## Mg5CdY8Ag2 (I4/mmm)
PET-MAD-S 1.6 (machine-learned potential) results
shear modulus (Hill average): 23.96 GPa
Young's modulus (Hill average): 61.47 GPa
highest zone-centre vibration of the computed cell: 232.9 cm⁻¹
energy of mixing from Mg3Y4Ag and Cd3Y4Ag in the P4/mmm structure: 0.460 meV/atom
Poisson's ratio (Hill average): 0.283
longitudinal speed of sound in a polycrystal: 4.166 km/s